Simulation summary

compound & space group & system & theory & average distance between the defect H atom and 3 neighboring W atoms [Å] \\
\hline
2H-WSe2 & P63/mmc & vacancy of Se next to interstitial H, 2H polytype, at the measured lattice, charge +1, C3v symmetry & PBEsol & 2.042 \\